DFT results

Task: estimate the DFT-r2SCAN result for Sn6Rh6Ca [#71].
Answer: plasma frequency 3.97 eV, rms Fermi velocity 6.27 ×10⁵ m/s, resistivity times mean free path 22.1 ×10⁻¹⁶ Ω m², lowest plasma frequency 1.88 eV, highest plasma frequency 6.31 eV and resistivity times mean free path along best axis 9.22 ×10⁻¹⁶ Ω m²

Task: estimate the r2SCAN+rVV10 result for Sr3Au4As2 [C2/m].
Answer: plasma frequency 3.55 eV, rms Fermi velocity 7.97 ×10⁵ m/s, resistivity times mean free path 32.0 ×10⁻¹⁶ Ω m², lowest plasma frequency 0.63 eV, highest plasma frequency 4.48 eV and resistivity times mean free path along best axis 19.8 ×10⁻¹⁶ Ω m²

Q: What does DFT-r2SCAN give for CuPdMgSi [#216]?
A: The plasma frequency is 7.12 eV, the rms Fermi velocity is 10.4 ×10⁵ m/s and the resistivity times mean free path is 10.2 ×10⁻¹⁶ Ω m².

Task: estimate the DFT-r2SCAN result for Co6MgLa12 [#204].
Answer: plasma frequency 1.88 eV, rms Fermi velocity 2.09 ×10⁵ m/s, resistivity times mean free path 32.2 ×10⁻¹⁶ Ω m² and spin polarisation of current 1 %